Computed values

compound  space group  theory  relative coherence contribution to the lattice thermal conductivity at room temperature (BTE, r2SCAN) [%]  lattice thermal conductivity anisotropy ratio κ_max/κ_min at room temperature (BTE, r2SCAN)  r2SCAN BTE phonon thermal conductivity κ_ph in the direction of poorest heat conduction at room temperature [W/mK]  mean relative spectral width of the phonon modes at room temperature from Boltzmann transport theory at the r²SCAN level [%]  directionally averaged lattice thermal conductivity κ_L at room temperature from the r2SCAN phonon BTE [W/mK]
orthorhombic ordered CdTe0.25Se0.75  Pmm2, no. 25  Boltzmann equation in r²SCAN+rVV10  3.14  1.12  3.48  2.98  3.76